First-principles data

- diffusion of P along the Cu(111)–TaN(0001) coincidence boundary, with Ta-terminated WC-type TaN, 4:3 heterointerface supercell, azimuthal angle 30°, misfit strain of -0.6% and -0.6% accommodated in TaN: RPBE (remark: the same calculation in r2SCAN missed its lab check; an idealized interface) segregation energy relative to the most stable site in bulk Cu (negative = favourable) -0.77 eV
- rhombohedral barium titanate (R3m, no. 160), Pt interstitial: hybrid DFT (HSE06) (remark: a lower state may be missing; this method missed its lab check on levels) emission FWHM at 300 K for electron capture in charge state +3 0.63 eV
- amorphous Ga2O3, O atom (bonded to 4 Ga; to 3 Ga without the defect; 3.82 Å from the defect) at an O vacancy (charge +2; the missing O was bonded to 3 Ga; nearest metals Ga at 1.7 Å, Ga at 2.1 Å, Ga at 2.8 Å, Ga at 3.1 Å and Ga at 3.6 Å): DFT (r2SCAN) (remark: not checked against measurements; a learned potential made the glass; includes a lasting rearrangement of the glass; without the cell's charged background, about 0.2 eV higher per unit of positive charge; with the core hole its sign may differ) initial-state O 1s core-level binding energy shift relative to the O average in the defect-free film 0.42 eV, initial-state contribution to the O 1s binding energy shift, referenced to the same atom with no defect present 0.92 eV
- elementary step CCHCHCHO* + O* → CCHCHCO* + OH* on Pt(111): r2SCAN+rVV10//rev-vdW-DF2 (remark: not checked against measurements) ΔE_rxn (species adsorbed separately) -0.25 eV
- clean (100) surface of germanium with p(2×2) ordering of buckled dimers, O atom (bonded to O, and to Ge of the surface; one of 2 alike) of intact adsorbed O2, adsorbed at an areal density of 0.78/nm²: HSE06 ΔSCF on r2SCAN+rVV10 geometries (remark: not checked against measurements; at best metastable, as a reacted form is lower; less sure, as electrons probably drifted into a level that the hole pulls down) oxygen 1s core-electron binding energy shift (ΔCEBE) from O bonded to 2 H in gaseous H2O -4.25 eV
- ordered Ga0.5Al0.5Sb (P-4m2, no. 115), Ti-on-Ga substitution, ordered phase of the alloy: r2SCAN+rVV10 with HSE06 band edges (remark: this method missed its lab check on levels) zero-phonon line for electron capture in charge state +1 0.80 eV, relaxation energy for electron capture in charge state +1 0.06 eV, emission FWHM at 300 K for electron capture in charge state +1 0.13 eV
- SiH3SiH2 adsorbed on Mo(321) with an Br precoverage of 6.3 nm⁻², periodic surface cell of 1.11 square nanometres: r2SCAN+rVV10//rev-vdW-DF2 (remark: the same calculation in rev-vdW-DF2 missed its lab check on clean surfaces; the layer rearranges into a higher form than its reference, and a lower one may exist) formation energy relative to SiH4(g) and H2(g) -1.93 eV
- an O vacancy with added 2 H near the interface of amorphous Al2O3 on amorphous SiO2, 1.7 Å into the amorphous SiO2 from interface 1: HISS (remark: one site in one model; not checked against measurements) Eb relative to 2 free H atoms (positive if bound), at fixed charge q = +2 5.98 eV, Eb relative to 2 free H atoms (positive if bound), at fixed charge q = +1 3.29 eV, Eb relative to 2 free H atoms (positive if bound), at fixed charge q = 0 3.93 eV, binding energy against dissociation into 2 free H atoms (positive = bound), at EF = EV + Eg/2 of amorphous Al2O3 5.98 eV, energy released on binding 2 free H atoms, for EF = E_CBM of amorphous Al2O3 3.93 eV
- reaction Ru(C6H6)(chd)* → Ru(cyclo[CCHCHCHCHCH])(chd)* + H* on Al-terminated RuAl(100) precovered with 14.9 Al per nm², 1.61 nm² cell, chd: 1,3-cyclohexadiene: rev-vdW-DF2 (remark: the layer is metastable) stretched C-H bond length in the TS geometry (bond breaking) 1.52 angstrom, absolute value of the transition-state imaginary frequency, frozen slab 1060 cm-1, net charge on the adsorbate at the saddle point (Bader partitioning) -1.11 e, zero-point vibrational energy correction to the forward reaction barrier -0.18 eV
- second transition state in the aqueous cleavage of the Si-N bond of SiF3-NHSiH3 (a cluster model of silicon nitride) by water, 4 further explicit waters, in pure water, associative path; at this point: H transfer: B3LYP-D4/C-PCM r(Si–N_leaving) 1.729 angstrom, magnitude of the imaginary wavenumber 492 cm-1
- W substituting for Si at the (131) twin boundary in C54 TiSi2, one solute atom per 0.73 nm², with a the shortest axis and c the longest: DFT (PBEsol) (remark: not checked against measurements) free-surface minus interface segregation energy per solute atom (Rice-Wang, negative = embrittling), with the solute at its as-cleaved surface site 0.31 eV
- monoclinic zirconia, Sc-on-Zr substitution neighboring an O vacancy, charge 0, spin 1/2, on the O site with 3 Zr at a mean 2.09 Å, about C1 symmetry, nucleus: Sc with 6 O at 2.06 to 2.22 Å, part of the defect, 4.16 Å from the atom with the most spin: r2SCAN on HSE06 geometries (remark: not checked against measurements) CQ(⁴⁵Sc) -29.2 MHz
- Ru(0001) clean surface, reaction RuCp2 → Ru(C5H5)* + C5H5* (dissociative adsorption), 1.01 nm² simulation cell: RPBE//r2SCAN+rVV10 (remark: r2SCAN+rVV10 missed its lab check on barriers; a higher saddle may lie on the way; crowded by its periodic images; the saddle covers only a later part of the step; the saddle covers only part of the step; the saddle may be that of another motion) reverse activation energy 0.71 eV
- the aqueous half-reaction [WO3F(OH)]²⁻ + H2O + H⁺ + e⁻ ⇌ [WOF(OH)4]²⁻: PBE0-D3(BJ)/SMD//B3LYP-D4 with no outer waters (remark: the same calculation in ωB97M-V/SMD missed its lab check; the method's mean absolute error on like measurements is 0.38 V) standard reduction potential vs. SHE -0.81 V
- amorphous phase of In-Ga-Zn-O with 3:2:1 cation stoichiometry, Ga atom (bonded to 4 O; 3.95 Å from the defect) at interstitial H (charge -1; as a hydroxyl; nearest metals Ga at 2.4 Å, In at 2.8 Å, Zn at 2.9 Å, Zn at 3.0 Å and Ga at 3.6 Å): HSE06 on r2SCAN geometries (remark: such values missed their lab check; a learned potential made the glass; it may ionize in a larger cell; metals trap two of the electrons, and in HSE06 such forms are almost never as stable as charge +1; includes a lasting rearrangement of the glass) C_Q (e²qQ/h) of ⁷¹Ga 9.6 MHz
- Pt2Si (diplatinum silicide) (I4/mmm, no. 139), freestanding 0.7-nm-thick (001)-oriented thin film, 5-layer slab, Si-terminated on both sides: PBEsol + non-self-consistent spin-orbit coupling on rescaled r2SCAN geometries N(EF) 0.464 states/(eV atom)
- reaction of H3O⁺(aq) with the GaP model cluster Ga(OH)2(H2O)-PH2 that hydrolyzes the Ga–P bond, 4 additional explicit water molecules, 1 M etchant, hydrolysis: ωB97M-V/SMD//B3LYP-D4 (remark: this method missed its lab check; includes the metal's uptake of water; the metal may hold too few waters) electronic energy of the intermediate relative to the separated reactants (with the bond whole and no new group other than water on the metal) -74.1 kJ/mol
- Zr_Cu at the (211) twin boundary in θ-CuAl2, solute on the Cu site 0.7 Å away from the interface plane, boundary area of 0.74 nm² per solute atom: DFT (r2SCAN) (remark: not checked against measurements; a lower, rearranged form isn't counted) segregation energy from substitutional solution in the CuAl2 bulk (negative when the solute is bound) -0.84 eV
- tetragonal (P42/nmc) HfO2 with S on 3.12% of the anion sites, stress-free, Hf32O62S2 cell: DFT (LDA) (remark: not checked against measurements; the tetragonal cell is distorted, and is tetragonal only on average) average ion-clamped dielectric constant ε∞ 5.37
- Ge/Ce co-doped tetragonal ZrO2 (P42/nmc) with 6.25% Ge and 6.25% Ce on the cation sites, no applied stress, one SQS realization with cell contents Zr28Ge2Ce2O64: DFT (LDA) (remark: not checked against measurements) average ion-clamped dielectric constant ε∞ 5.68
- bare α-quartz SiO2(0001), closed by siloxane bridges, reaction GaMe3 → GaMe2* + Me* (dissociative adsorption), 1.44 nm² cell: transition-state theory on HSE06-D3(BJ)//r2SCAN+rVV10 with a ωB97M-V cluster correction (remark: r2SCAN+rVV10 missed its lab check on barriers; may be largely strain) log10 of the number of barrier crossings per second per free site from the gas at 1 Torr and 100 °C -35.8, log10 of the number of barrier crossings per second per free site from the gas at 1 Torr and 200 °C -28.6, log10 of the number of barrier crossings per second per free site from the gas at 1 Torr and 300 °C -23.8, log10 of the number of barrier crossings per second per free site from the gas at 1 Torr and 400 °C -20.5, base-10 log of the elementary-step rate constant, in s⁻¹, from the adsorbed initial state at 100 °C -30.2, base-10 log of the elementary-step rate constant, in s⁻¹, from the adsorbed initial state at 200 °C -21.5
- Rh(MeCp)(chd) adsorbed on Rh(211) precovered with 7.3 CO per nm², 1.78 nm² cell, chd: 1,3-cyclohexadiene: RPBE//rev-vdW-DF2 (remark: the same calculation in rev-vdW-DF2 missed its lab check on clean surfaces; an adsorbate's ring lies on the surface, and has nearly left its metal) E_ads − E_ads(clean surface), positive if weaker 1.21 eV
- N on Si's site near the interface of pseudomorphic Si0.75Ge0.25 on Si(001), 7.2 Å into the Si from interface 1, at a site bonded to 4 Si: hybrid DFT (HSE06) (remark: one site in one model; this method missed its lab check) E(0/-1) − EV, with EV of Si 0.89 eV, thermodynamic transition level (0/-1), energy below the conduction band minimum of Si 0.23 eV
- Sb-for-Si substitution at the bilayer-graphene/Pnma NiSi(010) coincidence interface, 1.13 nm² per solute atom, 4:21 coincidence of surface unit cells, 12.6° in-plane rotation, strain in graphene of 2.4% and 1%: rev-vdW-DF2 (remark: the same calculation in r2SCAN missed its lab check; an idealized interface, with no sites tried inside the graphene) Rice-Wang embrittlement energy per solute atom, signed negative for embrittlers and positive for cohesion enhancers, solute ending up on the NiSi fracture surface -0.12 eV